Calculations on an In atom (bonded to 6 O at 2.11 to 2.39 Å) in amorphous InGaZnO4 (cooled at 270 K/ps) (defect-free, quenched sample 3) with r²SCAN (remark: such values missed their lab check, which had only other elements; a learned potential made the glass) yield a quadrupole coupling C_Q of ¹¹⁵In of -227 MHz and a field-gradient asymmetry η of 0.79.